Calculated properties

compound  space group  system  functional  remark  result
β-phase Si₃N₄(0001) at coverages of 6.0 NH₂ nm⁻² and 6.0 NH nm⁻²  -  reaction N-AlEt2* + NH3 + NH3 → N-AlEt(NH2)* + C2H6 + NH3 (co-reactant's ligand exchange; following N-H* + AlEt3 → N-AlEt2* + C2H6; the grafted Al is bonded to one N and two NH2 of the surface), 1.50 nm² surface cell  RPBE//r2SCAN+rVV10  r2SCAN+rVV10 missed its lab check on barriers; other bonds change too  energy barrier relative to the adsorbed reactants 1.30 eV
clean Co(0001)  -  reaction H2O → OH* + H* (dissociative adsorption), surface cell area 0.84 nm²  transition-state theory on rev-vdW-DF2//r2SCAN+rVV10  r2SCAN+rVV10 missed its lab check on barriers  base-10 logarithm of the rate constant (s⁻¹) at 300 °C, with the adsorbed state as the initial state 5.9; base-10 logarithm of the rate constant (s⁻¹) at 400 °C, with the adsorbed state as the initial state 6.9
BH₃* dissociation to BH₂* and H* on the Mo(110) surface at a Cp precoverage of 2.3 nm⁻²  -  1.75 nm² surface supercell  optB88-vdW//rev-vdW-DF2  the same calculation in rev-vdW-DF2 missed its lab check on clean surfaces' barriers; the barrier may be too high, as the path starts above the reactants' lowest state; the clean surface's cell may differ in width  change in apparent activation energy relative to the clean surface, both measured from the gas phase -0.09 eV
a 4-atom Nb cluster on bare cubic TaN(100), distorted  -  lowest form found, unreacted with the surface  GGA-PBEsol  the same calculation in r2SCAN+rVV10 missed its lab check; rests on an intact structure that is metastable against reacting with the surface; a soft, vacancy-free slab, unlike the real crystal  energy released per atom when isolated adatoms aggregate into the cluster (positive if exothermic) 1.61 eV; binding energy of one atom to the rest of the adsorbed cluster, relative to an isolated adatom (positive if bound) 2.78 eV; E/atom above the bulk metal 1.12 eV; fragmentation energy, N → 2 + 2 atoms, both fragments adsorbed 2.42 eV
polar dissociation of gaseous As(CF₃)₂ under electron impact (positive ion: rearranged As(CF₃)⁺, negative ion: CF₃⁻)  -  -  CCSD(T)//ωB97X-D3(BJ)  not checked against measurements  thermochemical threshold E_th(0 K) 9.37 eV
quartz (SiO₂)  P3₂21  hafnium-for-silicon substitution paired with a hafnium-for-silicon substitution (Hf_Si–Hf_Si), lowest formation energy configuration for each q  r²SCAN  the supercell may bias an open shell's anisotropy; not checked against measurements  min eig(P_ij), elastic dipole tensor, q = -1, E_F − E_VBM = 0 (positive for expansion) 5.4 eV; median eigenvalue of P_ij for q = -1 and E_F = E_v (positive = lattice expansion) 10.4 eV; highest elastic dipole principal value for the defect with charge -1, Fermi level at the top of the valence band (expansion positive) 17.3 eV
HfF₄ (amorphous)  -  ligand transfer F* + SnCl4 → Cl* + SnFCl3, which hands Cl to a top Hf atom (originally bonded to 6 F), surface unit cell of 1.39 nm²  r2SCAN+rVV10  not checked against measurements; one site of one small amorphous model  E_ads before reaction (negative = bound) -0.87 eV; energy change of reaction, separated reactants to products after desorption 0.51 eV; reaction energy from the separated reactants to the adsorbed products, before desorption -0.51 eV; desorption energy (E_des) of the gas-phase product 1.02 eV
wurtzite AlN  P63mc  Au on Al's site, net spin 1 μB at charge -1 and 0 μB at charge -2  HISS  this method missed its lab check  (2-/-) charge transition level above the VBM 3.20 eV; (2-/-) charge transition level below the CBM 3.42 eV
CHC* → C2* + H* on Ru/Si-terminated RuSi(110) (CsCl-type) with 14.4 Si per nm² already adsorbed  -  0.97 nm² surface supercell  rev-vdW-DF2  this method missed its lab check on clean surfaces' barriers; the barrier may be too high, as the path starts above the reactants' lowest state; the surface itself rearranges  change in apparent activation energy relative to the clean surface, both measured from the gas phase 0.28 eV
GaN  F-43m  under (111)[1-10] shear, all other stress components relaxed  r²SCAN  -  relative change in shear-plane spacing at 38.5% shear strain -1.8 %; relative change in shear-plane spacing at 42% shear strain -2.1 %
amorphous In-Ga-Zn oxide (In:Ga:Zn = 3:1:2)  -  O atom (bonded to 2 In, 1 Ga and 1 Zn; 3.41 Å from the defect) at two interstitial H from a split H2 (charge 0; as one H on metal and a hydroxyl; the metals nearest to either H are Zn at 1.6 Å, Zn at 1.9 Å, Ga at 2.3 Å, Zn at 2.5 Å and In at 2.7 Å)  LAK on r2SCAN geometries  such values missed their lab check; a learned potential made the glass; includes a lasting rearrangement of the glass  ¹⁷O NMR quadrupolar coupling parameter C_Q 3.03 MHz
decomposition Al(N(CH₃)₂)3(a) → Al(N(CH₃)₂)2(a) + N(CH₃)₂(a) on pre-covered Al-terminated RuAl(100), 5.0 Cl nm⁻²  -  1.61 nm² surface supercell  harmonic transition-state theory on r2SCAN+rVV10//rev-vdW-DF2  the same calculation in rev-vdW-DF2 missed its lab check on clean surfaces' barriers; the layer rearranges into a higher form than its reference, and a lower one may exist; may be too fast, as any rise to the separated fragments isn't counted  log10 k_f(200 °C) in s⁻¹ -4.5; log10 k_f(300 °C) in s⁻¹ -1.5; log10 k_f(400 °C) in s⁻¹ 0.7
Si(GeH₃)₃-H + H₂O₂ + HCl in water, oxidation at the Si-H bond (cluster model of SiGe)  -  microsolvated by 3 additional waters, 1 M etchant with its components preassociated, oxidation in a single step  LC-ωPBE-D3(BJ)/SMD//B3LYP-D4  this method missed its lab check  Gibbs free energy of the reactant complex relative to the separated reactants at 25 °C 21.8 kJ mol⁻¹; G_TS − G_reactants (separated reactants) for forming Si-O and H-O, breaking Si-H and O-O and transferring H, at 25 °C 158.0 kJ mol⁻¹; relative Gibbs energy of the post-reaction complex (25 °C, separated reactants as zero) -397.0 kJ mol⁻¹
three-layer MoSe₂/MoSe₂/WSe₂ van der Waals heterostructure in the AbA BaB AcA configuration (listed from the bottom up)  -  stacking sequence read from the bottom up, capital letters denote anions, lattice-matched by strain  optB86b-vdW  not checked against measurements; sensitive to the choice of valence shells  binding energy per interface between layers 25.07 meV/Å^2
clean Cu(111)  -  reaction NH2* → NH* + H* (ligand's decomposition on a metal; following NH3 → NH2* + H), surface cell area 0.88 nm²  RPBE//r2SCAN+rVV10  not checked against measurements  E_act 1.57 eV; backward reaction barrier 0.87 eV
a-InGaZnO (In:Ga:Zn = 2:1:3)  -  O atom (bonded to 2 In and 2 Zn; 3.80 Å from the defect) at an O vacancy holding one H (charge -1; as H on metal; the missing O was bonded to 3 In and 1 Zn; nearest metals In at 2.0 Å, Zn at 2.4 Å, In at 2.4 Å, In at 2.5 Å and Zn at 2.9 Å)  r²SCAN  not checked against measurements; a learned potential made the glass; metals trap two of the electrons, and in HSE06 such forms are almost never as stable as charge +1; includes a lasting rearrangement of the glass; without the cell's charged background, about 0.2 eV higher per unit of positive charge; with the core hole its sign may differ  initial-state O 1s binding energy relative to the average for oxygen in the defect-free film -0.23 eV; initial-state chemical shift of the O 1s XPS binding energy from the same atom's defect-free value 0.08 eV
initially bare InP(110), after adsorbing 12.2 I per nm²  -  reaction 1/2 I2(g) → I(surface), 1.47 nm² cell  RPBE//r2SCAN+rVV10  r2SCAN+rVV10 missed its lab check on metals; a lower structure may exist; a rebuilt layer, which a real surface needn't reach  mean energy of reaction for building up this coverage from zero -0.43 eV; mean ΔE_rxn from 10.9 nm⁻² up to this coverage -0.11 eV
aqueous conversion of [Sc(HSO4)(H2O)6]²⁺ (capped octahedral, singlet, ligand bound by 1 sulfuryl O, protonated at sulfuryl O) to [Sc(HSO4)(H2O)7]²⁺ (dodecahedral, singlet, ligand bound by 1 sulfuryl O, protonated at sulfuryl O)  -  balanced by liquid water; ligand, in any protonation state: sulfate  r2SCAN-D4/SMD//B3LYP-D4 with no outer waters  not checked against measurements  ΔG°(25 °C) 2.8 kJ mol⁻¹
the reaction Ir(CH2CHCH)* → Ir* + CH2CHCH* on Ir(100)  -  -  harmonic transition-state theory on rev-vdW-DF2  this method missed its lab check on barriers  log10 k_f(200 °C) in s⁻¹ 7.3; log10 k_f(300 °C) in s⁻¹ 8.3; log10 k_f(400 °C) in s⁻¹ 9.0; log10 of the site-normalized backward rate constant in s⁻¹ at unit coverages, 300 °C 7.1
the gas-phase insertion SiH(CH3)3 + SiF2 → CH3SiH(CH3)SiF2CH3  -  -  transition-state theory with Eckart tunneling on CCSD(T)//ωB97X-D3(BJ)  the same calculation in ωB97M-V missed its lab check on rates; may be far slower at low pressure  log₁₀[k_∞(100 °C)/(cm³ molec⁻¹ s⁻¹)] -34.0; log₁₀[k_∞(200 °C)/(cm³ molec⁻¹ s⁻¹)] -30.0; log₁₀[k_∞(300 °C)/(cm³ molec⁻¹ s⁻¹)] -27.3; log₁₀[k_∞(400 °C)/(cm³ molec⁻¹ s⁻¹)] -25.4
beta-Ga₂O₃  C2/m  nitrogen-for-oxygen substitution paired with the gallium self-interstitial (N_O–Gaᵢ), lowest formation energy configuration for each q  HSE06  not checked against measurements  ΔE_f (q = +2, E_F = E_VBM) at a hydrostatic volume change ΔV/V_0 = -1.5% 290 meV; ΔE_f (q = +2, E_F = E_VBM) at a hydrostatic volume change ΔV/V_0 = +1.5% -280 meV; ΔE_form (-2% biaxial strain, (001) plane, q = +2, E_F at VBM) 436 meV; ΔE_form (+2% biaxial strain, (001) plane, q = +2, E_F at VBM) -270 meV; strain-induced shift in formation energy for charge state q = +2 with E_F at the valence band maximum, uniaxial stress along [100], ε = -1% 104 meV; strain-induced shift in formation energy for charge state q = +2 with E_F at the valence band maximum, uniaxial stress along [100], ε = +1% -108 meV
a-InGaZnO (In:Ga:Zn = 2:1:2)  -  O atom (bonded to 3 In and 1 Zn; 3.92 Å from the defect) at an O vacancy (charge 0; the missing O was bonded to 2 Ga and 1 Zn; nearest metals Ga at 1.3 Å, Zn at 1.9 Å, Ga at 2.7 Å, Zn at 2.8 Å and In at 3.4 Å)  LAK on r2SCAN geometries  such values missed their lab check; a learned potential made the glass; includes a lasting rearrangement of the glass  ¹⁷O NMR quadrupolar coupling parameter C_Q -1.74 MHz
Ru(MeCp)2 adsorbed on Ru(0001) precovered with 7.5 O per nm²  -  1.59 nm² surface supercell  rev-vdW-DF2  -  Bader net charge Q_ads 0.27 e; work function change upon adsorption, ΔΦ -1.56 eV; highest-frequency harmonic mode of the adsorbate 3150 1/cm
the reaction Al(C2H5)3* → Al(C2H5)2* + C2H5* on Al-terminated θ-CuAl2(001) precovered with 1.1 hfac per nm²  -  1.83 nm² cell, hfac: hexafluoroacetylacetonate  harmonic transition-state theory on rev-vdW-DF2  this method missed its lab check on clean surfaces' barriers; the surface itself rearranges; may be too fast, as any rise to the separated fragments isn't counted  log10 k_f(200 °C) in s⁻¹ 9.6; log10 k_f(300 °C) in s⁻¹ 10.0; log10 k_f(400 °C) in s⁻¹ 10.3; decadic logarithm of the reactive sticking coefficient at 300 °C in the absence of blocking by the layer 0.0
reaction Ni(CH2CHCH2)Cp(g) + 4 N2H4(g) → Ni(s) + 8 HCN(g) + 9 H2(g)  -  -  ωB97M-V with measured sublimation enthalpies  this method missed its lab check  heat of reaction at 298 K (ΔH) 4.98 eV
cubic diamond (C)  -  substitutional aluminum atom paired with a substitutional oxygen atom (Al_C–O_C), charge -2, spin 1/2, about C1 symmetry, nucleus: C with 4 C at 1.48 to 1.56 Å, 1.48 Å from the atom with the most spin  r2SCAN on HSE06 geometries  in a test radical the isotropic part was over 25% off the all-electron value  ¹³C Fermi contact term a -24.7 MHz; ¹³C anisotropic hyperfine parameter b (A∥ = a + 2b) 1.59 MHz
the transition state for diffusion of Cl into the Si-terminated NbSi2(10-12) surface  -  1.0 Cl atoms/nm², between its most stable site on the surface and that up to 2.15 Å deep  rev-vdW-DF2  -  z(Cl) − z(top atoms of clean surface) -1.77 Å; shortest Cl–Nb distance 2.30 Å; shortest Cl–Si distance 2.39 Å; q_Bader(Cl) -0.81 e
amorphous In-Zn oxide (In:Zn = 1:3)  -  O atom (bonded to 2 In and 2 Zn; 3.28 Å from the defect) at an O vacancy with one H 2.2 Å away (charge -1; as H on metal; the missing O was bonded to 1 In and 3 Zn; the metals nearest to the vacant site are Zn at 1.6 Å, In at 1.9 Å, Zn at 2.1 Å, Zn at 2.2 Å and Zn at 3.2 Å)  LAK on r2SCAN geometries  such values missed their lab check; a learned potential made the glass; the structure isn't a minimum in HSE06; it may ionize in a larger cell; metals trap two of the electrons, and in HSE06 such forms are almost never as stable as charge +1  ¹⁷O NMR quadrupolar coupling parameter C_Q 2.19 MHz
θ-Al₂O₃  -  oxygen vacancy (V_O), O site with 3 Al ligands, mean bond length 1.79 Å, net spin moment 1 μB when the charge is +1 and 0 μB when it is 0, metastable geometry at charge +1  r²SCAN  one charge is never the lowest (negative U); from an extrapolated curve; such barriers missed their lab check, and real ones can be far lower  hole capture barrier E_b (classical, CCD, initial charge state q = 0) 0.04 eV
N₂O adsorbate on Rh(111) precovered with ethylcyclopentadienyl at an areal density of 1.9 nm⁻²  -  1.57 nm² surface supercell  optB88-vdW//rev-vdW-DF2  the same calculation in rev-vdW-DF2 missed its lab check on clean surfaces  adsorbate binding energy (negative = attractive) -0.94 eV
a-InGaZnO (In:Ga:Zn = 3:1:1)  -  O atom (bonded to 1 In, 1 Ga and 1 Zn; 3.32 Å from the defect) at an O vacancy with one H 3.4 Å away (charge -1; as H on metal; the missing O was bonded to 2 In, 1 Ga and 1 Zn; the metals nearest to the vacant site are In at 1.9 Å, In at 1.9 Å, In at 2.5 Å, Zn at 2.5 Å and Ga at 3.3 Å)  LAK on r2SCAN geometries  such values missed their lab check; a learned potential made the glass; metals trap two of the electrons, and in HSE06 such forms are almost never as stable as charge +1  ¹⁷O NMR quadrupolar coupling parameter C_Q 5.50 MHz
an α-In2Se3-type monolayer of In2SSe2 (Se-In-S-In-Se from the bottom)  -  in a form with sixfold metals and the middle anion centred (AbCaB), on the polar form's lattice  r2SCAN+rVV10  not checked against measurements  energy relative to the polar phase 167.10 meV per 5-atom cell